DFT results

r2SCAN meta-GGA predicts that cubic Ti$_{3}$SnO in Pm-3m has a highest magnetic moment on any atom of 0.64 μB, a saturation magnetic polarisation J$_{s}$ of 0.52 T, a magnitude of the spin polarization at the Fermi level of 9 % and an energy of the lowest non-ferromagnetic order relative to the ferromagnetic state of 10 meV per magnetic atom. r2SCAN, against HSE06's band edges gives N at an interstitial site in orthorhombic ZrSnO$_{4}$ in Cmmm an E$_{C}$ − E$_{D}$ of 2.12 eV, an acceptor level position above E$_{v}$ of 2.07 eV and a deepest defect transition level, from the nearer of the VBM and CBM of 1.83 eV.